DFT results

compound; symmetry; case; method; relative coherence contribution to the lattice thermal conductivity at room temperature (BTE, machine-learned potential) [%]; τ_4ph⁻¹/τ_tot⁻¹ for heat-carrying phonons at room temperature (machine-learned potential, Boltzmann equation) [%]; MLIP-BTE mean free path Λ50 at 50% thermal conductivity accumulation at room temperature [nm]; κ_lat (a axis, 300 K, MLIP-BTE) [W/(m K)]; κ_lat along the b axis at room temperature from the phonon Boltzmann equation with a machine-learned potential [W/(m K)]; κL along c at room temperature (MLIP-BTE) [W/(m K)]; measured
NaAg3Ni2O6; R-3c; temperature: 300; Boltzmann equation in PET-MAD, on a structure that the potential relaxed and DFT didn't; 4.07; 14.8; 28.0; 9.07; 9.07; 13.42; -
MgAl2O4 spinel; Fd-3m; temperature: 300, grain: 20; Boltzmann equation in PET-MAD, on a structure that the potential relaxed and DFT didn't; 3.39; 2.4; 69.9; 33.64; 33.64; 33.64; thermal conductivity 14.6 W/(m K) (spinel, 300 K)